| Compound | Space group | Case | Method | Remark | Result |
|---|---|---|---|---|---|
| monoclinic ZrO2 | P21/c | Hf on Zr's site next to interstitial H, charge +1, C1 symmetry | DFT (r2SCAN) | - | H–O bond length at the defect 0.978 Å; H...O separation between the hydrogen of the defect and the closest acceptor it points towards 1.948 Å; net integrated spin magnetization 0 μ_B |
| alpha-quartz SiO2 | P3221 | vacancy of Si next to interstitial H, charge -1, C1 symmetry | DFT (r2SCAN) | may depend on the cell's size and k-points | H–O bond length at the defect 1.058 Å; H...O separation between the hydrogen of the defect and the closest acceptor it points towards 1.44 Å; d(O–O) at the defect 1.486 Å; net integrated spin magnetization 0 μ_B |
| InGaZnO4 | P2/m, #10 | Zn–H complex (Zn_Ga–H_i), Ga and Zn ordered in rows, charge 0, Cs symmetry | RPBE at r²SCAN's lattice | - | H–O bond length at the defect 0.981 Å; H...O separation between the hydrogen of the defect and the closest acceptor it points towards 1.852 Å |
| HfZrO4 | Pc, #7 | Mg–H complex (Mg_Hf–H_i), polar orthorhombic phase, Hf and Zr in alternate (001) planes, charge -1, C1 symmetry | DFT (r2SCAN) | - | H–O bond length at the defect 0.970 Å; H...O separation between the hydrogen of the defect and the closest acceptor it points towards 2.075 Å; net integrated spin magnetization 0 μ_B |
| bixbyite In2O3 | Ia-3 | Al on In's site next to interstitial H, charge +1, C1 symmetry | DFT (r2SCAN) | - | H–O bond length at the defect 0.981 Å; H...O separation between the hydrogen of the defect and the closest acceptor it points towards 1.871 Å; ⟨d(Al–O)⟩ over 2 O neighbors of the defect Al 1.924 Å; net integrated spin magnetization 0 μ_B |
| wurtzite ZnO | P63mc | vacancy of Zn next to interstitial H, charge -1, Cs symmetry | DFT (r2SCAN) | further local modes may be missing | H–O bond length at the defect 0.982 Å; H...O separation between the hydrogen of the defect and the closest acceptor it points towards 2.513 Å; net integrated spin magnetization 0 μ_B |
| monoclinic HfO2 | - | Ba–H complex (Ba_Hf–H_i), charge -1, C1 symmetry | DFT (r2SCAN) | - | H–O bond length at the defect 0.974 Å; H...O separation between the hydrogen of the defect and the closest acceptor it points towards 1.897 Å; net integrated spin magnetization 0 μ_B |
| hexagonal La2O3 | P-3m1, #164 | H–H complex (H_i–H_i), charge +2, at a 4-fold site of O, C1 but nearly Cs symmetry | PBEsol at r²SCAN's lattice | - | 2nd shortest H–O bond length at the defect 1.012 Å; H···O distance from one of the defect's two H atoms to the nearest acceptor it faces 1.633 Å; length of the shortest H–O bond at the defect center 1.011 Å; d(H···O) for the other of the two defect H atoms (to the nearest acceptor it points toward) 1.647 Å |
| beta-Ga2O3 | C2/m | interstitial H, charge +1, Cs symmetry | RPBE at r²SCAN's lattice | - | H–O bond length at the defect 1.072 Å; H...O separation between the hydrogen of the defect and the closest acceptor it points towards 1.413 Å |
| rutile SnO2 | P4_2/mnm, #136 | interstitial H, charge +1, Cs symmetry | PBEsol at r²SCAN's lattice | - | H–O bond length at the defect 1.013 Å; H...O separation between the hydrogen of the defect and the closest acceptor it points towards 1.902 Å |